Computed values

In5SnAsP2Te (P1)
functional: MACE-MPA-0 (machine-learned potential)
remark: without LO-TO splitting
top zone-centre optical mode: 296 cm^-1

Ba2YAgO4 (P4/mmm)
functional: DFT (PBEsol)
remark: without LO-TO splitting
top zone-centre optical mode: 642 cm^-1

GdCoPb5 (P4/mmm)
functional: PET-OMat-S (machine-learned potential)
remark: without LO-TO splitting
top zone-centre optical mode: 116 cm^-1

KPb2F5 (I4/mmm)
functional: r2SCAN+rVV10
remark: without LO-TO splitting
top zone-centre optical mode: 391 cm^-1

C8H10INO (P-1)
functional: rVV10
remark: without LO-TO splitting
top zone-centre optical mode: 3136 cm^-1

TaCu2 (I4/mmm)
functional: DFT (PBEsol)
remark: without LO-TO splitting
top zone-centre optical mode: 231 cm^-1

Cd2ScPd3 (P4/mmm)
functional: BEEF-vdW
remark: without LO-TO splitting
top zone-centre optical mode: 233 cm^-1

Al2Co5Ni (I4/mmm)
functional: DFT-LDA
remark: without LO-TO splitting
top zone-centre optical mode: 388 cm^-1